DFT results

At the r2SCAN level, orthorhombic Mn3FeCo2As3 (manganese iron cobalt arsenide) in Amm2 shows a formation energy of -0.26 eV per atom. At the r2SCAN level, orthorhombic ZrRuGe (zirconium ruthenium germanide) in Ima2 shows a volume of 16.5 Å³ per atom. At the r2SCAN level, orthorhombic SrFe2N3 (strontium iron nitride) in Cmc21 shows a density of 5.12 g/cm³, an energy above competing phases of 32 meV/atom, a cohesive energy of 4.66 eV/atom and a states at Fermi level of 0.45 per eV per atom. According to r2SCAN, Mg2Pd3Zn2Pb in P63/mmc (no spin) has a shear modulus of 16 GPa and a Young's modulus of 44 GPa. According to r2SCAN, tetragonal CsCaAs (cesium calcium arsenide) in P4/nmm has a density of 3.70 g/cm³, an energy above competing phases of -125 meV/atom and a cohesive energy of 2.94 eV/atom. At the r2SCAN level, K3TmO3 in C2/m shows a formation energy of -2.18 eV per atom. As measured, ZrCl3 (phase not stated) has a formation enthalpy of -719.6 kJ/mol. According to r²SCAN+rVV10, ZrCl3 in P-62m has a formation energy of -2.11 eV per atom. According to r²SCAN+rVV10, rhombohedral manganese(II) carbodiimide (MnCN2) in R-3m has a volume of 11.2 Å³ per atom. According to PBE, KFeS2 in I-4m2 has a formation energy of -0.75 eV per atom. According to HSE06+D3, Ba3Lu2O5Cl2 in I4/mmm has a formation energy of -3.29 eV per atom. According to r²SCAN+rVV10, tetragonal TlAgMnTe2 (thallium silver manganese telluride) in I-4m2 has a largest atomic moment of 4.30 μB, a magnetisation of 0.00 T and a lead of parallel spins over the best other order of -87 meV per magnetic atom. At the r²SCAN+rVV10 level, AgBeBO3 in P1 shows a calculated least direct gap of 2.04 eV. According to r²SCAN+rVV10, cubic intermetallic Th3Pt3Bi4 in I-43d has a density of 13.84 g/cm³, an energy above competing phases of -142 meV/atom and a cohesive energy of 5.80 eV/atom. According to r2SCAN, hexagonal intermetallic Sc3Co2Al4 in P-6 has a lead of parallel spins with both orders on one structure of -17.3 meV per magnetic atom, a change of the lead of parallel spins for each 1% more volume of -0.72 meV per magnetic atom, a size of the moments with parallel spins over that in the opposed order of 0.87 and an excess volume of parallel spins over the opposed order of -0.15 %. At the r²SCAN+D4 level, H2SiO in P-1 shows a volume of 12.2 Å³ per atom. Experiment gives CoO(OH) (NaHF2 type, R-3m) a density of 4.92 g/cm³ (X-ray density, X-ray powder diffraction). According to r2SCAN, orthorhombic cobalt(III) oxide hydroxide (CoO(OH)) in Pnnm has a density of 5.02 g/cm³, an energy above competing phases of -21 meV/atom and a cohesive energy of 4.43 eV/atom. According to r²SCAN+D4, GeAs in R3m has a formation energy of 0.05 eV per atom. According to r2SCAN, rhombohedral V2AlB6 (vanadium aluminum boride) in R-3m (no spin) has a formation energy of -0.52 eV per atom. Experiment gives CoF3 (rhombohedral VF3 type, R-3c) an ordered moment of 4.4 μB (for Co, neutron diffraction). At the r²SCAN+U level, monoclinic cobaltic fluoride (CoF3) in C2/c shows a largest atomic moment of 3.10 μB and a lead of parallel spins over the best other order of -129.1 meV per magnetic atom. At the r²SCAN+D4 level, monoclinic Al2NbO5F in C2/m shows a volume of 11.0 Å³ per atom. At the r2SCAN level, orthorhombic Na2PdAs2 (sodium palladium arsenide) in Cmcm shows a formation energy of -0.53 eV per atom. At the r2SCAN level, CsSrF3 in Pm-3m shows a density of 4.26 g/cm³, an energy above competing phases of 18 meV/atom and a cohesive energy of 4.69 eV/atom. According to r²SCAN+rVV10, CsPbF3 in R3c has a shear modulus of 7 GPa and a Young's modulus of 20 GPa. At the r²SCAN+U level, orthorhombic Li5Co3O8 (lithium cobalt oxide) in F222 shows a density of 4.47 g/cm³ and an energy above competing phases of 39 meV/atom. At the HSEsol level, rhombohedral Na2ThS3 (sodium thorium sulfide) in R-3 shows a formation energy of -1.76 eV per atom. At the PBE level, rhombohedral Li8MgGe (lithium magnesium germanide) in R3m shows a formation energy of -0.14 eV per atom. According to r2SCAN, rhombohedral CuMo6S8 (copper molybdenum sulfide) in R-3 has a net magnetic moment of 0.00 μB per atom. At the r2SCAN level, trigonal intermetallic BaGaSn in P3m1 shows a volume of 32.0 Å³ per atom. At the r2SCAN level, FeNiGa in P63/mmc shows a formation energy of -0.20 eV per atom. According to r2SCAN, tetragonal intermetallic Fe5NiPt2 in P-4m2 has a largest atomic moment of 3.17 μB, a magnetisation of 1.86 T, a size of the spin polarisation at Fermi level of 51 % and a lead of parallel spins over the best other order of 138 meV per magnetic atom. According to r²SCAN+U, NiMn2TeO6 in P21/c has a calculated least direct gap of 2.10 eV. According to r²SCAN+rVV10, MnP2O7 in P21 has a calculated band gap of 2.17 eV.